Calculations on gaseous GeMe3(acac)⁻ (doublet, anion of: (acetylacetonato)trimethylgermane) with ωB97X-D3(BJ) (remark: the ion is at best metastable) yield a shortest Ge–C bond length (central atom to ligand) of 1.972 Å, a maximum centre-to-ligand Ge–C distance of 2.028 Å, a shortest Ge–O bond length (central atom to ligand) of 1.849 Å, a maximum centre-to-ligand Ge–O distance of 2.099 Å, a smallest ∠(C–Ge–C) of 97 degrees and a largest C–Ge–C bond angle of 121 degrees.

Calculations on the ligand transfer F* + HCOOH → HCOO* + HF, which hands HCOO to a top Hf atom (originally bonded to 5 F and 1 O) on am-HfO₂ with 6.7 F per nm² of surface (1.19 nm² cell) with transition-state theory on ωB97M-V//r²SCAN+rVV10 (remark: r2SCAN+rVV10 missed its lab check on barriers; a lower path may exist; one patch of a glass that a learned potential made; the barrier may be largely the molecule's release from another site; the products lie above the transition state; the surface is metastable, as it has a lower form) yield a log10 of the reaction rate per free site (s⁻¹) from the gas at 1 Torr and 350 °C of 2.8, a log10 of the unimolecular rate constant in s⁻¹ at 150 °C, adsorbed state to transition state of -0.1, a log10 of the unimolecular rate constant in s⁻¹ at 250 °C, adsorbed state to transition state of 2.4 and a log10 of the unimolecular rate constant in s⁻¹ at 350 °C, adsorbed state to transition state of 4.0.

Calculations on the antiphase boundary on (110) in zinc monosulfide in F4̄3m (after sliding sideways from the ideal structure, with 10×10²⁰ free holes per cm³) with LDA on r²SCAN geometries (remark: not checked against measurements) yield a fault energy per unit area of 2077 mJ/m².

Calculations on CH₃Cl adsorbed on the Al/Ni-terminated NiAl(110) surface with detailed balance with unit sticking on optB88-vdW//rev-vdW-DF2 (remark: the same calculation in rev-vdW-DF2 missed its lab check on binding energies) yield a log10 k_des (s⁻¹) at 200 °C of 11.1, a log10 k_des (s⁻¹) at 300 °C of 11.6 and a log10 k_des (s⁻¹) at 400 °C of 11.9.

Calculations on F-43m SiGe containing 7.3×10²⁰ cm⁻³ of Sn_Si defects (3.12% of Si sites) (ordered alloy, periodic array of neutral dopants, at the undoped r2SCAN lattice, no spin-orbit coupling) with DFT-r2SCAN (remark: not checked against measurements) yield a height of the L valley above the bottom of the conduction band in the pure host of 0.421 eV and a doping-induced shift of the L valley relative to the conduction band edge of 0.018 eV.

With HSE06 on r²SCAN geometries, we obtain for an O atom (bonded to 2 Ga and 1 Zn at 1.84 to 1.93 Å) in a-GaZnO (Ga:Zn = 1:5) (defect-free, quenched sample 2) (remark: such values missed their lab check; a learned potential made the glass) a ¹⁷O quadrupolar coupling constant C_Q of 5.56 MHz.

With PBEsol on HSE06 geometries, we obtain for interstitial H (charge -1; 4.9 Å into the amorphous Si3N4 from the interface at the metal face (0001) of Al0.25Ga0.75N; nearest its centre are H at 0.0 Å, Si at 1.5 Å and N at 2.4 Å) in a stack of Si3N4 on the polar faces of Al0.25Ga0.75N (remark: atoms' shifts narrowly missed their lab check; one small model of the interface) a defect-induced initial-state Si 2p CLS of a single atom at 2.7 Å from the centre of the defect of -0.37 eV, a defect-induced ΔEB(N 1s) (initial state, averaged over 2 atoms 2.8 Å from the defect center) of -0.34 eV, a defect-induced initial-state Si 2p CLS of a single atom at 3.0 Å from the centre of the defect of -0.50 eV, a defect-induced initial-state N 1s CLS of a single atom at 3.1 Å from the centre of the defect of -0.32 eV, a defect-induced Si 2p core-level binding energy shift (initial-state approximation, mean of 2 atoms at 3.2 Å from the defect centre, lower-valued of 2 groups there) of -0.62 eV and a defect-induced ΔEB(Si 2p) (initial state, one atom 3.2 Å from the defect center, higher of 2 distinct values there) of -0.31 eV.

Calculations on Si-doped SnO₂ (P42/mnm, 6.25% of Sn sites substituted, 1.7×10²¹ cm⁻³) (periodic array of neutral dopants, at the undoped r2SCAN lattice, no spin-orbit coupling) with LAK on r²SCAN geometries (remark: not checked against measurements) yield an energy of the lowest VBM-derived level in the doped crystal relative to the undoped VBM of -0.331 eV, a weight of the lowest split VBM level in the spectral function of 9 %, a shift caused by doping in the second lowest of the levels split from the top of the valence band of 0.201 eV and a spectral weight w of the second-lowest-lying state split from the VB edge of 87 %.

With r²SCAN on r²SCAN+rVV10 geometries, we obtain for an Al atom (bonded to 3 C, and to O of the surface) of intact adsorbed AlEt3 on Ir(111) slab with a p(2×2) array of O adatoms in threefold fcc positions (¼ monolayer) (coverage 0.98 per nm²) (remark: at best metastable, as a reacted form is lower) a ground-state partial charge on Al from Bader analysis of 2.31 e, an atoms-in-molecules (AIM) charge on Al with the core vacancy present and its charge counted of 2.40 e and a gain in QTAIM electron population of the adsorbate due to the core hole (exaggerates the charge transfer) of 0.53.

Calculations on an O atom (bonded to 2 In and 1 Zn; 3.65 Å from the defect) at an O vacancy (charge +2; the missing O was bonded to 1 In, 1 Ga and 1 Zn; nearest metals Zn at 2.3 Å, Ga at 2.7 Å, In at 3.0 Å, In at 3.1 Å and Ga at 3.4 Å) in amorphous In-Ga-Zn oxide (In:Ga:Zn = 2:1:2) with HSE06 on r²SCAN geometries (remark: such values missed their lab check; a learned potential made the glass) yield a ¹⁷O quadrupolar coupling constant C_Q of 4.28 MHz.

With RPBE//rev-vdW-DF2, we obtain for Al–N(CH₃)₂ bond scission in Al(N(CH₃)₂)2F* yielding Al(N(CH₃)₂)F* and N(CH₃)₂* on the Al/Ir-terminated IrAl(110) slab (remark: this method puts whole depositions too far uphill) a ΔEr (each adsorbed species calculated separately) of 0.18 eV.

Calculations on Ta on W's site beside a vacancy of Se in free-standing monolayer 2H-WSe2 with dielectric-dependent range-separated hybrid r²SCAN (remark: depends on the cell's size; a charge is only barely stable; such values missed their lab check) yield a (+1/0) CTL above the VBM of 0.03 eV, a (+1/0) CTL below the CBM of 2.55 eV and a CTL (+1/0) w.r.t. vacuum of -5.74 eV.

Calculations on zb-GaN:Er with Er on 4.17% of cation sites (stress-free, one quasi-random Ga46Er2N48 cell) with DFT-r2SCAN (remark: not checked against measurements) yield an a lattice parameter of 4.528 Å.

Calculations on the gas-phase dissociative ionization e⁻ + MnCp(NH2) → Mn(NH2)⁺ + Cp + 2 e⁻ with ωB97M-V//ωB97X-D3(BJ) (remark: not checked against measurements) yield an Eth (thermochemical, 0 K) of 10.44 eV.

With transition-state theory on rev-vdW-DF2//r²SCAN+rVV10, we obtain for the reaction O-H* + Hf(NEtMe)4 → O-Hf(NEtMe)3* + HNEtMe (Hf(NEtMe)4 = tetrakis(ethylmethylamido)hafnium) at a full inhibitor layer of (dimethylamino)trimethylsilane (bound by SiMe3(NMe2) + H* → SiC3H9* + C2H7N; 2.8 per nm²) on amorphous SiO₂ with 4.1 OH per 100 Å² of surface (1.45 nm² cell, gas at 10 Pa) (remark: not checked against measurements; an unconfirmed saddle; one patch of a glass that a learned potential made; the separated products may be too high; the slab has a lower form; with estimated vibrations) a log10 of the site-normalised net rate (s⁻¹) at 150 °C, parallel reactions not considered of -25.3, a log10 of the site-normalised net rate (s⁻¹) at 250 °C, parallel reactions not considered of -22.0 and a log10 of the site-normalised net rate (s⁻¹) at 350 °C, parallel reactions not considered of -19.7.

With r²SCAN+rVV10, we obtain for an S vacancy near the interface of amorphous SiO2 on monolayer MoS2 (1.5 Å into the monolayer MoS2 from interface 1, total charge 0, reaction: the S vacancy + H2 → 2 H on its cations) (remark: one path at one site in one model; a lower spin state wasn't relaxed; only H's modes are counted; not checked against measurements) a zero-point energy contribution to the forward reaction barrier for hydrogen (¹H) of 0.054 eV, a ΔE_ZPE‡ (forward, D) of 0.038 eV, a ΔZPE of the reverse barrier with hydrogen of -0.017 eV, a zero-point shift of the backward barrier, ²H of -0.012 eV, a zero-point energy of the products minus that of the reactants, with hydrogen of 0.071 eV and a ZPE correction to the reaction energy (D) of 0.050 eV.